Computed values

monoclinic BiSbCl (#12)
functional: HSE06
computed minimum direct energy gap: 1.07 eV
computed energy gap including spin-orbit interaction: 0.53 eV
computed smallest same-k valence-to-conduction gap with SOC: 0.58 eV